Simulation summary

Q: What does DFT (r2SCAN) give for the (210) facet of magnesium beryllium silicide MgBeSi [#216]?
A: The specific surface energy is 1.15 J m-2.